Calculated properties

PET-OMat-S (machine-learned potential) run on TaRh in P4/nmm finished: G_Hill = 57.13 GPa, VRH Young's modulus = 156.9 GPa, elastic constant C11 = 256.3 GPa, elastic constant C12 = 226.0 GPa, elastic constant C13 = 164.8 GPa, elastic constant C33 = 244.4 GPa